DFT results

1. pristine NiSi(010) in the Pnma setting with b as the smallest lattice parameter, surface Ni atom (bonded to 3 Si, and to N of the adsorbate; 0.2 Å above the adsorbate-free surface's top heavy atom) beside reacted NF3 (split into N (on Ni and Si) and 3 × F (on Si)), surface concentration Γ = 0.89 nm⁻²: r2SCAN ΔSCF on r2SCAN+rVV10 geometries (remark: its lab check passed, but had no case like this; the thin slab distorts; the surface is metastable, as it has a lower form; other products may be lower) ΔBE(Ni 2p3/2) vs. the substrate peak -1.15 eV, ΔBE_initial(Ni 2p3/2) vs. substrate peak -0.99 eV, final-state component of the Ni 2p3/2 CLS (referenced to the substrate line) -0.16 eV